1. TeSe in P2: PBE+D3(BJ) (remark: doubtful) mixing energy relative to Te and Se in the P3121 structure 14.77 meV atom⁻¹